compound; space group; case; theory; remark; result
K₂CsBr₃; P-3m1, #164; -; PET-MAD-S 1.6 (machine-learned potential); -; V/N 39.9 Å3/atom
AlIn₆P₅Sb₂; P1, #1; point defect As_Sb (site 1 of 2), substitution level 1/4; SevenNet-l3i5 (machine-learned potential); -; energy of substitution -0.36 eV
CrV₇(100); I4/mmm, #139; film thickness 8.3 Å; GGA-PBEsol; -; density of states within about 0.2 eV of the Fermi energy 1.454 states/eV per atom
Rb₅H₃Cl₂; C2/m, #12; -; GGA-PBEsol; -; lowest zone-center optical phonon frequency (negative if imaginary) 32.40 1/cm
NiSe₂; -; point defect Ni_Se× in a sheet, 36-atom supercell, Se-rich conditions; MACE-MPA-0 (machine-learned potential); -; E_f 1.86 eV
CaCsSbBr₆(11-20); P312, #149; film thickness 7.3 Å; HISS; -; calculated E_g 4.20 eV
SnCa₄P; P4/mmm, #123; point defect Ca_Sn×, relative to the pure elements, supercell of 24 atoms; r²SCAN; -; E_f 5.77 eV
In3Al2Sb5; Imm2; (100) surface, 6.8 Å film; HSE06; -; conduction band minimum below the vacuum level 4.42 eV
MgCdSe2; P3m1; neutral Se vacancy (site 6 of 6), 48-atom cell; LDA; -; "calculated largest spacing between adjacent energy levels near the Fermi level 0.506 eV; calculated electronic gap between occupied and empty levels 0.506 eV"
Re₅Ta₂; C2/m, #12; -; r2SCAN+SOC; -; density of states within about 0.4 eV of the Fermi energy 0.656 states/eV per atom
Pd5SnTe2; -; neutral Te-on-Pd antisite (12-fold site) in a sheet, 32-atom cell; HSE06; -; work function 4.57 eV
Sc2S3; C2/c; P substituting for S (site 1 of 2), 1 in 30; r²SCAN; -; total magnetization of the cell 1 Bohr magnetons
CoO₈Cl₂; -; point defect Br_Cl in a sheet, substitution level 1/6; r²SCAN; -; conduction band minimum below the vacuum level 5.88 eV
Ti2TaSb; P42/mmc; neutral Sb-on-Ta antisite, 32-atom cell, from the pure elements; rMS-RPBEl; doubtful: it includes the strain energy of another functional's geometry; E_f 0.09 eV
NaMg2InSe4; I-42m; (100) surface, 15.6 Å film; HISS; -; conduction band minimum below the vacuum level 4.06 eV
Mg5Hf3; P4/mmm; In substituting for Mg (site 3 of 3), 1 in 20; r²SCAN; doubtful; energy of substitution -0.41 eV